Computed values

TlGaTeS (R3m), 2D slab, 1 layer by PBE+D3(BJ) → formation energy per atom -0.13 eV/atom